Computed values

HfNb2N3 (space group P-3m1) was studied in MS2, where its density of states within about 0.2 eV of the Fermi energy equals 0.416 states/eV per atom.
Within PET-OMat-S (machine-learned potential), TaNbN2 (space group Pmm2) (+3% biaxial strain in the (001) plane) is found to have a strain-induced change in total energy of 42.42 meV per atom and a direction-averaged in-plane stress σip (positive for tension) of 19.34 GPa.
Pb₃Hf₃Al₂C₂ (space group P4̄m2, no. 115) was studied in PBE, where its ρ equals 9.140 g/cc, its average nearest-neighbor distance equals 2.487 Å, its cell parameter a equals 4.265 Å, its c equals 12.34 Å and its first-shell ⟨d⟩ at the Pb site equals 3.133 Å.
Li₂SnPbI₆ (space group P4/m, no. 83) was studied in PBE, where its heat of formation equals -0.7 eV atom⁻¹.
Within SevenNet-l3i5 (machine-learned potential), Li₆SbAsO₈ (space group P2, no. 3) is found to have a lowest optical-branch frequency at the BZ center (negative for an imaginary mode) of 131.2 cm⁻¹.
Within PBEsol, Mg₇La (space group P4/mmm, no. 123) ((001) in-plane biaxial strain of +2%) is found to have a mean atomic volume of 25 Å^3/atom.
Within PBEsol, wurtzite AlN (space group P63mc) (-1.2% uniaxial strain along [0001]) is found to have a strain-induced change in total energy of 1.474 meV per atom and a stress along the uniaxial loading direction (positive for tension) of -3.618 GPa.
Within MEAM (force field), Pt2Al3 (space group P-3m1) (-0.8% biaxial strain in the (0001) plane) is found to have a lowest optical-branch frequency at the BZ center (negative for an imaginary mode) of 141.7 cm⁻¹.